Compound; Symmetry; System; Functional; Length of the most stretched Mo–Mo bond at 17.5% shear strain [Å]; Length of the most stretched Mo–Mo bond at 19.2% shear strain [Å]; Length of the most stretched Mo–Mo bond at 21% shear strain [Å]
molybdenum; Im-3m; relaxed (112)[-1-11] shear, constant hydrostatic P = 4 GPa, stress and strain measured from the pressurized state; r²SCAN; 3.400; 3.429; 3.459